Calculated properties

r²SCAN gives Y₂AuZn₃ [P4mm, No. 99] a bulk modulus of 75 GPa.
r²SCAN predicts that Mg3MnN2O [P4/mmm] has a bulk modulus of 131 GPa.